{"formula": "diffusion of the pair of substitutional Cl and a vacancy on Si sites along the Σ11 (113)[1-10] symmetric tilt grain boundary in fluorite NiSi2", "xc": "DFT-r2SCAN", "remark": "not checked against measurements", "ΔE_seg (reference: same defect in bulk NiSi₂, negative = segregation favored) [eV]": -1.02}
{"formula": "diffusion of the interstitial F along the coincidence interface of Si-terminated NiSi2(111) with Ti-terminated TiN(111)", "case": "matched at 7:12 surface cells, rotated by 10.9°, TiN strained by -2.8% and -2.8%", "xc": "DFT-r2SCAN", "remark": "this method missed its lab check; an idealized interface", "ΔE_seg (reference: same defect in bulk NiSi₂, negative = segregation favored) [eV]": -2.59}
{"formula": "diffusion of the Ni vacancy along the coincidence interface of Si-terminated NiSi2(111) with Ta-terminated WC-type TaN(0001)", "case": "matched at 7:12 surface cells, rotated by 10.9°, TaN strained by -1% and -1%", "xc": "RPBE", "remark": "the same calculation in r2SCAN missed its lab check; an idealized interface", "ΔE_seg (reference: same defect in bulk NiSi₂, negative = segregation favored) [eV]": -0.46}